Within SCAN, rhombohedral In$_3$AlP$_2$Sb$_2$ [R3m, no. 160] (remark: doubtful: it includes the strain energy of another functional's geometry) is found to have an enthalpy of formation of -0.21 eV atom⁻¹.

ZnGa2S4 [I-42m] was studied in rev-vdW-DF2, where its enthalpy of formation equals -0.84 eV atom⁻¹.

trigonal Cd$_2$AsCl [P3m1, no. 156] was studied in DFT-r2SCAN (remark: doubtful: it includes the strain energy of another functional's geometry), where its enthalpy of formation equals -0.49 eV atom⁻¹.

tetragonal Ru$_2$CoCuAl$_2$ [P4/mmm, no. 123] was studied in DFT-PBE, where its enthalpy of formation equals -0.24 eV atom⁻¹.

Within MACE-MPA-0 (machine-learned potential), tetragonal Rb$_2$SnCl$_6$ [P4/mnc, no. 128] is found to have an enthalpy of formation of -1.62 eV atom⁻¹. Measurements on Rb2SnCl6 (Fm-3m) find a formation enthalpy of -1529 kJ/mol (single crystal, 298 K).

Within DFT (LDA), orthorhombic Th$_2$CoN$_3$ [Immm, no. 71] is found to have an enthalpy of formation of -1.59 eV atom⁻¹.

orthorhombic RbB$_2$C$_6$ [Amm2, no. 38] was studied in PW91 (remark: doubtful: it includes the strain energy of another functional's geometry), where its enthalpy of formation equals -0.10 eV atom⁻¹.

orthorhombic In$_2$NiAg$_2$Cu$_7$ [Pmm2, no. 25] was studied in r2SCAN+rVV10, where its enthalpy of formation equals 0.08 eV atom⁻¹.

rhombohedral Rb$_4$HgP$_2$ [R-3m, no. 166] was studied in DFT-r2SCAN (remark: doubtful: it includes the strain energy of another functional's geometry), where its enthalpy of formation equals -0.47 eV atom⁻¹.

TiW6 [Fmmm] was studied in DFT-r2SCAN (remark: doubtful: it includes the strain energy of another functional's geometry), where its enthalpy of formation equals 0.00 eV atom⁻¹.

tetragonal Ag$_4$HfSe$_2$S$_2$ [P-42$_1$m, no. 113] was studied in DFT-PBEsol, where its enthalpy of formation equals -0.47 eV atom⁻¹.

Within DFT-PBEsol, trigonal RuIr$_2$Si$_6$ [P-3m1, no. 164] is found to have an enthalpy of formation of -0.48 eV atom⁻¹.

Within PET-MAD-S 1.6 (machine-learned potential), orthorhombic NbW$_2$Ge$_6$ [C222, no. 21] is found to have an enthalpy of formation of 0.00 eV atom⁻¹.

Ta3VSe8 [P3m1] was studied in DFT-PBE (remark: doubtful: it includes the strain energy of another functional's geometry), where its enthalpy of formation equals -0.77 eV atom⁻¹.

Within DFT-PBEsol, trigonal GeScSb$_3$Te$_7$ [P3m1, no. 156] (remark: doubtful: it includes the strain energy of another functional's geometry) is found to have an enthalpy of formation of -0.33 eV atom⁻¹.

BaSr4 [R-3m] was studied in rev-vdW-DF2, where its enthalpy of formation equals 0.00 eV atom⁻¹.

TiO2(B) [C2/m] was studied in DFT-PBEsol, where its enthalpy of formation equals -3.15 eV atom⁻¹. In the lab, TiO2 (phase not stated) shows a formation enthalpy of -939.7 kJ/mol, or -3.246 eV/atom (298.15 K).

Within DFT-r2SCAN, trigonal MgCd$_2$GeO$_4$ [P3m1, no. 156] (remark: doubtful: it includes the strain energy of another functional's geometry) is found to have an enthalpy of formation of -1.44 eV atom⁻¹.

Within PBE+U, monoclinic KAg$_7$Mn$_2$O$_6$ [C2/m, no. 12] is found to have an enthalpy of formation of -0.75 eV atom⁻¹.

Within DFT-PBEsol, rhombohedral BiTiO$_3$ [R3m, no. 160] is found to have an enthalpy of formation of -2.11 eV atom⁻¹.

trigonal GeSiC$_2$ [P3m1, no. 156] was studied in DFT-PBEsol (remark: doubtful: the cell isn't fully relaxed), where its enthalpy of formation equals 0.65 eV atom⁻¹.

Within RPBE, orthorhombic Ba$_2$ScTaO$_6$ [Pmm2, no. 25] (remark: doubtful: it includes the strain energy of another functional's geometry) is found to have an enthalpy of formation of -2.89 eV atom⁻¹.

Within PBE+U, rhombohedral Rb$_2$CrMo$_3$O$_{12}$ [R-3m, no. 166] is found to have an enthalpy of formation of -2.09 eV atom⁻¹.

Within DFT-PBEsol, cubic Ag$_3$NbS$_4$ [P-43m, no. 215] is found to have an enthalpy of formation of -0.48 eV atom⁻¹.